First-principles data

| formula | system | theory | remark | result |
|---|---|---|---|---|
| a-GaZnO (Ga:Zn = 5:1) | Ga atom (bonded to 5 O; 3.83 Å from the defect) at interstitial H (charge -1; as a hydroxyl; nearest metals Zn at 2.5 Å, Ga at 2.5 Å, Zn at 2.6 Å, Ga at 2.8 Å and Ga at 3.0 Å) | LAK on r2SCAN geometries | such values missed their lab check; a learned potential made the glass; metals trap two of the electrons | ⁷¹Ga quadrupolar coupling constant C_Q 27.1 MHz |
| argutite (germanium dioxide) | Rh_Ge defect, charge +1, spin 1, about D2h symmetry, nucleus: Ge with 6 O at 1.87 to 1.95 Å, 3.47 Å from the atom with the most spin, mean of 4 alike | PBEsol on HSE06 geometries | the isotropic part lacks core polarization | isotropic ⁷³Ge hyperfine constant 1.16 MHz; anisotropic ⁷³Ge hyperfine coupling constant b (A∥ = a + 2b) -0.02 MHz |
| amorphous GeSe2 | reaction Ge-Se + HCl → Ge-Cl + H-Se of one molecule with one Ge-Se bond, at one 2.36 Å bond picked as typical, with the attacked Ge bonded to 4 Se, and the leaving Se to 2 Ge at an angle of 102° to the bond, before the molecule comes | r2SCAN+rVV10 | a learned potential made the glass | net charge on the attacked Ge by Bader partitioning 0.96 e; atoms-in-molecules (AIM) net charge of the leaving selenium -0.49 e |
| amorphous phase of In-Ga-Zn-O with 1:1:2 cation stoichiometry | O atom (bonded to 1 Ga and 2 Zn at 1.82 to 1.91 Å), defect-free, quenched sample 8 | LAK on r2SCAN geometries | such values missed their lab check; a learned potential made the glass | C_Q (e²qQ/h) of ¹⁷O 3.98 MHz |
| diamond(100)-(2×1) with each dimer atom capped by one H | etch step (*C)2(*CH)CH + HF(g) + HF(g) → (*C)2(*CH)CF + HF(g) + H2(g) (HF replacing H, with a second HF as the proton's relay), 1.01 nm² cell | HSE06-D3(BJ)//r2SCAN+rVV10 | its k-points omit Γ, so the gap may be too wide | computed electronic gap of the starting thin slab model, counting surface states 4.62 eV; energy of the highest occupied state of the initial slab, referenced to vacuum -5.11 eV; slab conduction band minimum (CBM) including surface states, relative to vacuum, before reaction -0.49 eV; computed Eg (thin slab with surface states, after the step, any gaseous product desorbed) 4.62 eV; highest occupied energy level of the slab relative to vacuum after the reaction step and removal of any gaseous product -5.44 eV; lowest unoccupied energy level of the slab relative to vacuum after the reaction step and removal of any gaseous product -0.82 eV |
| amorphous In-Ga-Zn oxide (In:Ga:Zn = 10:1:1) | O atom (bonded to 2 In and 1 Zn; 3.76 Å from the defect) at an O vacancy (charge 0; the missing O was bonded to 2 In and 1 Ga; nearest metals Ga at 1.5 Å, In at 1.6 Å, In at 2.3 Å, In at 3.2 Å and In at 3.5 Å) | LAK on r2SCAN geometries | such values missed their lab check; a learned potential made the glass | C_Q (e²qQ/h) of ¹⁷O 3.61 MHz |
| bare (111)-oriented aluminum surface | surface Al atom (bonded to 9 Al, and to O of the adsorbate; level with the adsorbate-free surface's top heavy atom; one of 2 alike) beside reacted Mo(CO)6 (split into C6MoO5 (on Al) and O (on Al)), coverage 0.91 per nm² | PBEsol ΔSCF on r2SCAN+rVV10 geometries | its lab check passed, but had no case like this; other products may be lower | Al 2p3/2 binding energy (referenced to the Fermi level, calibrated to one measured line) 73.07 eV; Al 2p3/2 relative binding energy (substrate line set to zero) 0.43 eV |
| amorphous In-Ga oxide (In:Ga = 3:1) | O atom (bonded to 3 In and 1 Ga; 2.43 Å from the defect) at an O vacancy (charge 0; the missing O was bonded to 2 In and 2 Ga; nearest metals Ga at 1.5 Å, Ga at 1.7 Å, In at 2.5 Å, In at 2.7 Å and In at 3.6 Å) | LAK on r2SCAN geometries | such values missed their lab check; a learned potential made the glass | C_Q (e²qQ/h) of ¹⁷O -2.74 MHz |